Relaxed structures from a DFT study of Al(CH3)2 adsorbed on Al-terminated γ-TiAl(110) precovered with 19.0 Ti per nm²

They can include metastable forms and reference structures, such as a clean host or a free molecule. Learned potentials proposed many of the starting structures, and made any amorphous part.

A slab (Al49C2H6Ti62), relaxed in rev-vdW-DF2 with the first 48 atoms held:
119
Lattice="12.1905 0 0 -4.0635 11.2331 0 0 0 27.5" pbc="T T F"
Al 0 1.404 6
Al 4.064 1.404 6
Al 8.127 1.404 6
Al 0 4.212 6
Al 4.064 4.212 6
Al 8.127 4.212 6
Al 0 7.021 6
Al 4.064 7.021 6
Al 8.127 7.021 6
Al 0 9.829 6
Al 4.064 9.829 6
Al 8.127 9.829 6
Ti 2.032 0 7.404
Ti 6.095 0 7.404
Ti 10.159 0 7.404
Ti 2.032 2.808 7.404
Ti 6.095 2.808 7.404
Ti 10.159 2.808 7.404
Ti -2.032 5.617 7.404
Ti 2.032 5.617 7.404
Ti 6.095 5.617 7.404
Ti -2.032 8.425 7.404
Ti 2.032 8.425 7.404
Ti 6.095 8.425 7.404
Al 0 1.404 8.808
Al 4.064 1.404 8.808
Al 8.127 1.404 8.808
Al 0 4.212 8.808
Al 4.064 4.212 8.808
Al 8.127 4.212 8.808
Al 0 7.021 8.808
Al 4.064 7.021 8.808
Al 8.127 7.021 8.808
Al 0 9.829 8.808
Al 4.064 9.829 8.808
Al 8.127 9.829 8.808
Ti 2.032 0 10.212
Ti 6.095 0 10.212
Ti 10.159 0 10.212
Ti 2.032 2.808 10.212
Ti 6.095 2.808 10.212
Ti 10.159 2.808 10.212
Ti -2.032 5.617 10.212
Ti 2.032 5.617 10.212
Ti 6.095 5.617 10.212
Ti -2.032 8.425 10.212
Ti 2.032 8.425 10.212
Ti 6.095 8.425 10.212
Al 0.006 1.4 11.627
Al 4.054 1.407 11.616
Al 8.13 1.417 11.608
Al -0.002 4.2 11.623
Al 4.057 4.212 11.619
Al 8.135 4.212 11.626
Al 0 7.015 11.601
Al 4.062 7.011 11.608
Al 8.129 7.018 11.611
Al -0.003 9.836 11.606
Al 4.071 9.829 11.597
Al 8.125 9.832 11.623
Ti 6.095 0.004 12.944
Ti 2.035 8.425 12.948
Ti 10.162 0 12.982
Ti 2.031 2.798 13.007
Ti 6.082 2.827 12.988
Ti 10.168 2.804 13.022
Ti -2.017 5.61 12.987
Ti 2.012 5.603 12.986
Ti 6.099 5.622 12.993
Ti -2.026 8.442 12.962
Ti 6.089 8.42 12.985
Ti -2.032 11.216 13.024
Al 8.105 1.464 14.399
Al 0.011 7.009 14.412
Al 4.033 6.987 14.427
Al 8.143 7.023 14.437
Al 4.061 9.808 14.391
Al 0.014 1.38 14.511
Al 4.07 1.394 14.453
Al 0 4.161 14.496
Al 4.039 4.225 14.472
Al 8.15 4.219 14.498
Al 0.047 9.836 14.463
Al 8.092 9.833 14.537
Ti 6.168 0.024 15.689
Ti 10.019 0.026 15.749
Ti -2.006 8.396 15.656
Ti 2.064 8.42 15.716
Ti 2.083 2.766 15.847
Ti 6.051 2.869 15.795
Ti -1.97 5.601 15.819
Ti 1.955 5.587 15.82
Ti 6.119 5.638 15.763
Ti 6.024 8.406 15.804
Ti 10.136 2.778 15.905
Ti -1.977 11.171 15.885
Ti -0.094 7.243 17.233
Ti 4.144 1.272 17.26
Ti 7.731 1.426 17.296
Ti -0.03 4.139 17.311
Ti 8.105 4.338 17.313
Ti 4.168 4.351 17.284
Ti 3.631 7.047 17.313
Ti 8.481 7.222 17.305
Ti 4.205 9.868 17.288
Ti 0.357 1.303 17.365
Ti 0.631 9.829 17.406
Ti 7.61 9.921 17.453
Ti 6.03 6.807 18.077
Al -1.955 9.55 18.053
Ti 10.077 1.126 18.155
C -0.138 8.675 19.26
C 8.67 8.766 19.315
H 0.065 7.571 19.384
H 8.432 7.657 19.402
H 0.822 9.176 19.546
H 7.727 9.305 19.589
H -0.792 8.883 20.125
H -2.9 8.929 20.217

A slab (Al49C2H6Ti62), relaxed in rev-vdW-DF2 with the first 48 atoms held:
119
Lattice="12.1905 0 0 -4.0635 11.2331 0 0 0 27.5" pbc="T T F"
Al 0 1.404 6
Al 4.064 1.404 6
Al 8.127 1.404 6
Al 0 4.212 6
Al 4.064 4.212 6
Al 8.127 4.212 6
Al 0 7.021 6
Al 4.064 7.021 6
Al 8.127 7.021 6
Al 0 9.829 6
Al 4.064 9.829 6
Al 8.127 9.829 6
Ti 2.032 0 7.404
Ti 6.095 0 7.404
Ti 10.159 0 7.404
Ti 2.032 2.808 7.404
Ti 6.095 2.808 7.404
Ti 10.159 2.808 7.404
Ti -2.032 5.617 7.404
Ti 2.032 5.617 7.404
Ti 6.095 5.617 7.404
Ti -2.032 8.425 7.404
Ti 2.032 8.425 7.404
Ti 6.095 8.425 7.404
Al 0 1.404 8.808
Al 4.064 1.404 8.808
Al 8.127 1.404 8.808
Al 0 4.212 8.808
Al 4.064 4.212 8.808
Al 8.127 4.212 8.808
Al 0 7.021 8.808
Al 4.064 7.021 8.808
Al 8.127 7.021 8.808
Al 0 9.829 8.808
Al 4.064 9.829 8.808
Al 8.127 9.829 8.808
Ti 2.032 0 10.212
Ti 6.095 0 10.212
Ti 10.159 0 10.212
Ti 2.032 2.808 10.212
Ti 6.095 2.808 10.212
Ti 10.159 2.808 10.212
Ti -2.032 5.617 10.212
Ti 2.032 5.617 10.212
Ti 6.095 5.617 10.212
Ti -2.032 8.425 10.212
Ti 2.032 8.425 10.212
Ti 6.095 8.425 10.212
Al -0.006 1.399 11.626
Al 4.067 1.41 11.609
Al 8.133 1.398 11.606
Al -0.007 4.204 11.618
Al 4.066 4.214 11.618
Al 8.131 4.215 11.609
Al -0.007 7.014 11.604
Al 4.065 7.019 11.612
Al 8.128 7.031 11.611
Al 0 9.831 11.604
Al 4.064 9.82 11.615
Al 8.128 9.838 11.626
Ti 2.043 0.008 13.002
Ti 2.033 2.804 12.997
Ti 6.115 2.827 12.973
Ti 10.148 2.8 12.987
Ti 2.024 5.603 12.988
Ti 6.107 5.626 12.983
Ti 10.146 5.612 12.977
Ti -2.033 8.444 12.976
Ti 2.012 8.406 12.973
Ti 6.102 8.443 12.996
Ti 2.039 11.225 12.956
Ti 6.085 11.209 13.018
Al 4.128 1.443 14.416
Al 8.115 1.393 14.423
Al 8.138 4.222 14.435
Al -0.03 6.982 14.407
Al 4.055 7.001 14.425
Al 8.137 7.055 14.441
Al 0.035 9.831 14.416
Al -0.023 1.38 14.47
Al -0.045 4.188 14.478
Al 4.092 4.221 14.483
Al 4.004 9.797 14.457
Al 8.166 9.858 14.616
Ti 2.001 5.578 15.749
Ti -1.935 8.455 15.747
Ti 2.2 0.071 15.806
Ti 2.026 2.807 15.759
Ti 6.181 2.843 15.787
Ti 10.09 2.777 15.819
Ti 6.165 5.639 15.798
Ti 10.091 5.611 15.8
Ti 1.948 8.332 15.818
Ti 6.006 8.426 15.764
Ti 2.028 11.213 15.757
Ti 5.975 11.191 15.841
Ti 8.109 1.365 17.222
Ti 8.071 7.258 17.235
Ti -0.285 1.228 17.318
Ti 4.487 1.456 17.317
Ti 0.208 4.175 17.324
Ti 3.809 4.226 17.321
Ti 8.127 4.24 17.262
Ti -0.377 6.982 17.317
Ti 4.403 7.01 17.291
Ti 0.07 9.83 17.279
Ti 3.731 9.71 17.374
Ti -3.353 9.859 17.504
Ti 2.069 1.6 18.106
Ti 1.998 6.739 18.106
Al 6.28 9.777 18.14
H 8.259 7.486 19.343
C 8.021 8.591 19.262
H 3.789 10.127 19.561
H -3.271 9.101 19.687
C 4.846 9.77 19.657
H 7.254 8.703 20.051
H 4.794 8.823 20.22
H 5.287 10.526 20.333

A slab (Al49C2H6Ti62), relaxed in rev-vdW-DF2 with the first 48 atoms held:
119
Lattice="12.1905 0 0 -4.0635 11.2331 0 0 0 27.5" pbc="T T F"
Al 0 1.404 6
Al 4.064 1.404 6
Al 8.127 1.404 6
Al 0 4.212 6
Al 4.064 4.212 6
Al 8.127 4.212 6
Al 0 7.021 6
Al 4.064 7.021 6
Al 8.127 7.021 6
Al 0 9.829 6
Al 4.064 9.829 6
Al 8.127 9.829 6
Ti 2.032 0 7.404
Ti 6.095 0 7.404
Ti 10.159 0 7.404
Ti 2.032 2.808 7.404
Ti 6.095 2.808 7.404
Ti 10.159 2.808 7.404
Ti -2.032 5.617 7.404
Ti 2.032 5.617 7.404
Ti 6.095 5.617 7.404
Ti -2.032 8.425 7.404
Ti 2.032 8.425 7.404
Ti 6.095 8.425 7.404
Al 0 1.404 8.808
Al 4.064 1.404 8.808
Al 8.127 1.404 8.808
Al 0 4.212 8.808
Al 4.064 4.212 8.808
Al 8.127 4.212 8.808
Al 0 7.021 8.808
Al 4.064 7.021 8.808
Al 8.127 7.021 8.808
Al 0 9.829 8.808
Al 4.064 9.829 8.808
Al 8.127 9.829 8.808
Ti 2.032 0 10.212
Ti 6.095 0 10.212
Ti 10.159 0 10.212
Ti 2.032 2.808 10.212
Ti 6.095 2.808 10.212
Ti 10.159 2.808 10.212
Ti -2.032 5.617 10.212
Ti 2.032 5.617 10.212
Ti 6.095 5.617 10.212
Ti -2.032 8.425 10.212
Ti 2.032 8.425 10.212
Ti 6.095 8.425 10.212
Al 0.004 1.397 11.607
Al 4.076 1.408 11.616
Al 8.116 1.405 11.623
Al 0.002 4.21 11.597
Al 4.065 4.217 11.617
Al 8.124 4.203 11.616
Al 0 7.028 11.606
Al 4.061 7.024 11.613
Al 8.125 7.023 11.605
Al 0.007 9.829 11.619
Al 4.06 9.831 11.624
Al 8.125 9.834 11.619
Ti 10.158 5.608 12.95
Ti 6.093 0.005 13.004
Ti 2.053 2.818 12.96
Ti 6.088 2.828 13.024
Ti 10.161 2.796 12.977
Ti 2.016 5.623 12.982
Ti 6.098 5.601 12.975
Ti -2.04 8.433 12.982
Ti 2.032 8.427 13
Ti 6.097 8.428 12.987
Ti -2.009 11.231 12.984
Ti 6.084 11.232 13.004
Al 0.034 1.356 14.397
Al -0.001 4.214 14.388
Al 4.056 7.027 14.427
Al 8.138 7.019 14.415
Al -0.033 7.062 14.417
Al 4.075 1.422 14.467
Al 8.107 1.413 14.472
Al 4.028 4.245 14.538
Al 8.167 4.183 14.506
Al 0.007 9.824 14.479
Al 4.056 9.836 14.498
Al 8.129 9.841 14.464
Ti 1.981 2.826 15.711
Ti -1.991 5.588 15.716
Ti 6.112 5.66 15.667
Ti 6.068 0.004 15.845
Ti 10.144 0.005 15.824
Ti 10.282 2.736 15.758
Ti 1.902 5.665 15.807
Ti -2.093 8.435 15.803
Ti 2.051 8.416 15.818
Ti 6.132 8.439 15.798
Ti -1.982 11.2 15.798
Ti 6.088 2.859 15.876
Ti -0.037 4.178 17.247
Ti 8.045 6.813 17.228
Ti 0.411 1.394 17.297
Ti 3.987 1.543 17.299
Ti 7.844 1.518 17.346
Ti 4.389 6.865 17.271
Ti -0.404 7 17.311
Ti 0.024 9.726 17.283
Ti 4.081 9.815 17.31
Ti 8.077 9.876 17.282
Ti 8.734 4.147 17.443
Ti 3.49 4.152 17.507
Ti 10.224 1.389 18.131
Al 6.165 4.563 18.055
Ti 2.034 7.094 18.122
C 3.536 2.596 19.229
C 7.981 5.421 19.24
H 8.28 6.506 19.348
H 2.898 1.685 19.36
H 8.867 4.841 19.601
H 2.92 3.419 19.66
H 4.408 2.481 19.893
H 7.241 5.306 20.055

A slab (Al49C2H6Ti62), relaxed in rev-vdW-DF2 with the first 48 atoms held:
119
Lattice="12.1905 0 0 -4.0635 11.2331 0 0 0 27.5" pbc="T T F"
Al 0 1.404 6
Al 4.064 1.404 6
Al 8.127 1.404 6
Al 0 4.212 6
Al 4.064 4.212 6
Al 8.127 4.212 6
Al 0 7.021 6
Al 4.064 7.021 6
Al 8.127 7.021 6
Al 0 9.829 6
Al 4.064 9.829 6
Al 8.127 9.829 6
Ti 2.032 0 7.404
Ti 6.095 0 7.404
Ti 10.159 0 7.404
Ti 2.032 2.808 7.404
Ti 6.095 2.808 7.404
Ti 10.159 2.808 7.404
Ti -2.032 5.617 7.404
Ti 2.032 5.617 7.404
Ti 6.095 5.617 7.404
Ti -2.032 8.425 7.404
Ti 2.032 8.425 7.404
Ti 6.095 8.425 7.404
Al 0 1.404 8.808
Al 4.064 1.404 8.808
Al 8.127 1.404 8.808
Al 0 4.212 8.808
Al 4.064 4.212 8.808
Al 8.127 4.212 8.808
Al 0 7.021 8.808
Al 4.064 7.021 8.808
Al 8.127 7.021 8.808
Al 0 9.829 8.808
Al 4.064 9.829 8.808
Al 8.127 9.829 8.808
Ti 2.032 0 10.212
Ti 6.095 0 10.212
Ti 10.159 0 10.212
Ti 2.032 2.808 10.212
Ti 6.095 2.808 10.212
Ti 10.159 2.808 10.212
Ti -2.032 5.617 10.212
Ti 2.032 5.617 10.212
Ti 6.095 5.617 10.212
Ti -2.032 8.425 10.212
Ti 2.032 8.425 10.212
Ti 6.095 8.425 10.212
Al -0.006 1.408 11.627
Al 4.06 1.392 11.608
Al 8.136 1.402 11.616
Al 0.002 4.21 11.623
Al 4.056 4.213 11.597
Al 8.13 4.206 11.606
Al -0.002 7.024 11.611
Al 4.065 7.031 11.607
Al 8.128 7.027 11.601
Al -0.008 9.83 11.626
Al 4.071 9.829 11.619
Al 8.129 9.842 11.623
Ti 6.096 2.805 12.944
Ti 6.093 5.617 12.948
Ti 2.023 0.005 13.022
Ti 10.159 0.011 13.007
Ti 2.028 2.809 12.982
Ti 10.159 2.826 13.024
Ti 2.038 5.623 12.985
Ti 10.153 5.601 12.962
Ti -2.046 8.432 12.988
Ti 2.028 8.421 12.992
Ti 6.115 8.44 12.986
Ti 2.045 11.215 12.988
Al 4.085 1.346 14.399
Al 4.066 4.236 14.39
Al -0.015 7.02 14.437
Al 8.116 7.033 14.413
Al 4.094 7.055 14.426
Al -0.014 1.429 14.513
Al 8.121 1.416 14.453
Al 0.035 4.209 14.536
Al 8.08 4.207 14.463
Al -0.023 9.823 14.498
Al 4.088 9.818 14.472
Al 8.127 9.882 14.496
Ti 2.173 2.785 15.748
Ti 6.021 2.786 15.689
Ti 6.063 5.623 15.715
Ti 10.133 5.648 15.656
Ti 10.108 0.045 15.847
Ti 2.103 5.637 15.804
Ti -2.093 8.441 15.819
Ti 2.01 8.406 15.763
Ti 6.172 8.457 15.819
Ti 2.076 11.175 15.796
Ti 2.055 0.033 15.906
Ti 10.106 2.872 15.886
Ti 8.221 6.8 17.234
Ti 4.459 1.382 17.296
Ti 8.044 1.541 17.26
Ti 3.921 4.176 17.29
Ti -0.353 6.821 17.306
Ti 4.496 6.996 17.313
Ti 0.023 9.705 17.313
Ti 3.962 9.695 17.284
Ti 8.155 9.904 17.311
Ti -0.357 1.504 17.366
Ti 7.494 4.214 17.406
Ti 0.513 4.121 17.451
Al 10.079 4.495 18.051
Ti 2.102 7.236 18.075
Ti 2.112 1.687 18.155
C -0.548 5.274 19.319
C 8.261 5.365 19.262
H -0.318 6.384 19.41
H 8.053 6.467 19.385
H 7.302 4.861 19.546
H 0.398 4.739 19.589
H 8.915 5.159 20.127
H -1.167 5.102 20.22

A slab (Al49C2H6Ti62), relaxed in rev-vdW-DF2 with the first 48 atoms held:
119
Lattice="12.1905 0 0 -4.0635 11.2331 0 0 0 27.5" pbc="T T F"
Al 0 1.404 6
Al 4.064 1.404 6
Al 8.127 1.404 6
Al 0 4.212 6
Al 4.064 4.212 6
Al 8.127 4.212 6
Al 0 7.021 6
Al 4.064 7.021 6
Al 8.127 7.021 6
Al 0 9.829 6
Al 4.064 9.829 6
Al 8.127 9.829 6
Ti 2.032 0 7.404
Ti 6.095 0 7.404
Ti 10.159 0 7.404
Ti 2.032 2.808 7.404
Ti 6.095 2.808 7.404
Ti 10.159 2.808 7.404
Ti -2.032 5.617 7.404
Ti 2.032 5.617 7.404
Ti 6.095 5.617 7.404
Ti -2.032 8.425 7.404
Ti 2.032 8.425 7.404
Ti 6.095 8.425 7.404
Al 0 1.404 8.808
Al 4.064 1.404 8.808
Al 8.127 1.404 8.808
Al 0 4.212 8.808
Al 4.064 4.212 8.808
Al 8.127 4.212 8.808
Al 0 7.021 8.808
Al 4.064 7.021 8.808
Al 8.127 7.021 8.808
Al 0 9.829 8.808
Al 4.064 9.829 8.808
Al 8.127 9.829 8.808
Ti 2.032 0 10.212
Ti 6.095 0 10.212
Ti 10.159 0 10.212
Ti 2.032 2.808 10.212
Ti 6.095 2.808 10.212
Ti 10.159 2.808 10.212
Ti -2.032 5.617 10.212
Ti 2.032 5.617 10.212
Ti 6.095 5.617 10.212
Ti -2.032 8.425 10.212
Ti 2.032 8.425 10.212
Ti 6.095 8.425 10.212
Al -0.01 1.405 11.622
Al 4.065 1.392 11.597
Al 8.137 1.401 11.626
Al -0.007 4.206 11.617
Al 4.068 4.221 11.59
Al 8.132 4.207 11.62
Al -0.007 7.02 11.61
Al 4.065 7.037 11.608
Al 8.13 7.02 11.608
Al -0.003 9.824 11.614
Al 4.072 9.834 11.629
Al 8.12 9.835 11.62
Ti 10.159 0.016 13.037
Ti 2.045 2.817 12.952
Ti 6.092 2.806 12.95
Ti 10.164 2.811 13.038
Ti 2.028 5.626 12.958
Ti 6.094 5.635 12.961
Ti 10.162 5.59 12.993
Ti -2.042 8.415 12.977
Ti 2.026 8.43 12.999
Ti 6.104 8.443 13
Ti -2.041 11.221 12.973
Ti 2.041 11.214 12.989
Al 4.067 1.352 14.371
Al 4.087 4.255 14.365
Al -0.017 6.99 14.449
Al 8.129 7.021 14.416
Al 4.063 7.081 14.424
Al -0.026 9.794 14.435
Al 0.038 1.421 14.464
Al 8.1 1.4 14.506
Al 0.038 4.208 14.537
Al 8.081 4.191 14.467
Al 8.141 9.845 14.49
Al 4.073 9.853 14.545
Ti 2.195 2.803 15.691
Ti 5.977 2.802 15.715
Ti 2.112 5.634 15.717
Ti 10.06 5.558 15.791
Ti 6.058 5.68 15.783
Ti -2.02 8.38 15.793
Ti 1.946 8.426 15.82
Ti 6.151 8.46 15.808
Ti -1.996 11.196 15.778
Ti 1.935 11.179 15.794
Ti 10.226 0.076 15.938
Ti 10.163 2.803 15.913
Ti 4.029 1.391 17.21
Ti 4.124 4.307 17.221
Ti 7.599 1.335 17.329
Ti 0.381 1.467 17.291
Ti 7.743 4.142 17.277
Ti -0.071 6.753 17.261
Ti 8.435 6.914 17.302
Ti 3.672 7.062 17.323
Ti -0.078 9.78 17.267
Ti 8.066 9.782 17.332
Ti 0.704 4.202 17.417
Ti 4.293 9.812 17.361
Ti 6.073 7.143 18.13
Al 10.301 4.519 18.223
Ti 10.012 1.723 18.271
C 0.039 5.438 19.277
H 0.357 6.513 19.375
H 0.956 4.852 19.552
C 9.897 3.287 19.936
H 8.957 2.686 19.994
H -0.624 5.309 20.15
H 10.761 2.664 20.278
H 9.757 4.061 20.706

A slab (Al48Ti62), relaxed in rev-vdW-DF2 with the first 48 atoms held:
110
Lattice="12.1905 0 0 -4.0635 11.2331 0 0 0 27.5" pbc="T T F"
Al 0 1.404 6
Al 4.064 1.404 6
Al 8.127 1.404 6
Al 0 4.212 6
Al 4.064 4.212 6
Al 8.127 4.212 6
Al 0 7.021 6
Al 4.064 7.021 6
Al 8.127 7.021 6
Al 0 9.829 6
Al 4.064 9.829 6
Al 8.127 9.829 6
Ti 2.032 0 7.404
Ti 6.095 0 7.404
Ti 10.159 0 7.404
Ti 2.032 2.808 7.404
Ti 6.095 2.808 7.404
Ti 10.159 2.808 7.404
Ti -2.032 5.617 7.404
Ti 2.032 5.617 7.404
Ti 6.095 5.617 7.404
Ti -2.032 8.425 7.404
Ti 2.032 8.425 7.404
Ti 6.095 8.425 7.404
Al 0 1.404 8.808
Al 4.064 1.404 8.808
Al 8.127 1.404 8.808
Al 0 4.212 8.808
Al 4.064 4.212 8.808
Al 8.127 4.212 8.808
Al 0 7.021 8.808
Al 4.064 7.021 8.808
Al 8.127 7.021 8.808
Al 0 9.829 8.808
Al 4.064 9.829 8.808
Al 8.127 9.829 8.808
Ti 2.032 0 10.212
Ti 6.095 0 10.212
Ti 10.159 0 10.212
Ti 2.032 2.808 10.212
Ti 6.095 2.808 10.212
Ti 10.159 2.808 10.212
Ti -2.032 5.617 10.212
Ti 2.032 5.617 10.212
Ti 6.095 5.617 10.212
Ti -2.032 8.425 10.212
Ti 2.032 8.425 10.212
Ti 6.095 8.425 10.212
Al 0 1.401 11.615
Al 4.066 1.402 11.613
Al 8.124 1.399 11.604
Al -0.001 4.21 11.613
Al 4.065 4.214 11.613
Al 8.127 4.212 11.603
Al -0.002 7.023 11.613
Al 4.063 7.023 11.616
Al 8.13 7.026 11.604
Al 0 9.829 11.621
Al 4.059 9.82 11.617
Al 8.131 9.837 11.617
Ti 2.042 0.01 13.006
Ti 2.035 2.808 12.987
Ti 6.1 2.814 12.97
Ti 10.152 2.809 12.972
Ti 2.028 5.616 12.987
Ti 6.102 5.615 12.972
Ti 10.155 5.611 12.969
Ti -2.034 8.441 12.981
Ti 2.022 8.415 13.007
Ti 6.107 8.432 12.982
Ti 2.034 11.217 12.981
Ti 6.084 11.225 12.982
Al -0.028 1.401 14.449
Al 4.101 1.4 14.447
Al 8.118 1.391 14.417
Al 8.128 4.212 14.413
Al -0.038 7.024 14.446
Al 4.092 7.023 14.45
Al 8.138 7.034 14.417
Al -0.028 4.209 14.473
Al 4.091 4.215 14.471
Al 0.001 9.829 14.499
Al 4.059 9.794 14.471
Al 8.132 9.864 14.471
Ti 2.041 2.813 15.739
Ti 2.023 5.611 15.738
Ti 6.164 2.811 15.779
Ti 10.084 2.812 15.776
Ti 6.171 5.612 15.773
Ti 10.089 5.613 15.78
Ti 6.147 8.438 15.796
Ti -2.065 8.473 15.796
Ti 2.067 11.184 15.796
Ti 6.046 11.219 15.796
Ti 2.05 0.057 15.866
Ti 2.01 8.367 15.867
Ti 8.116 1.391 17.209
Ti 8.125 4.212 17.246
Ti 8.137 7.031 17.209
Ti -0.376 1.45 17.303
Ti 4.44 1.439 17.311
Ti 0.305 4.209 17.332
Ti 3.764 4.215 17.329
Ti -0.372 6.985 17.312
Ti 4.446 6.974 17.305
Ti 3.989 9.734 17.283
Ti -0.003 9.829 17.315
Ti 8.201 9.921 17.284
Ti 2.041 1.692 18.121
Ti 2.028 6.728 18.121
